Computed values

At the r2SCAN meta-GGA level, orthorhombic Zn8Pt2Rh (Immm, no. 71) shows an interband contribution to ε2 at 0.5 eV of 66, an interband contribution to ε2 at 0.75 eV of 39, an interband contribution to ε2 at 1 eV of 20, an interband contribution to ε2 at 1.25 eV of 19, an interband contribution to ε2 at 1.5 eV of 18 and an interband contribution to ε2 at 2 eV of 15.
According to r2SCAN meta-GGA, cubic SnAlPt (F-43m, no. 216) has an interband contribution to ε2 at 3 eV of 13 and an interband contribution to ε2 at 5 eV of 6.5.
At the r2SCAN meta-GGA level, orthorhombic AuNi2Sr2 (Immm, no. 71) shows an interband contribution to ε2 at 3 eV of 9.1 and an interband contribution to ε2 at 5 eV of 3.5.
According to r2SCAN meta-GGA, hexagonal TiSe (P-6m2, no. 187) has an interband contribution to ε2 at 3 eV of 10 and an interband contribution to ε2 at 5 eV of 11.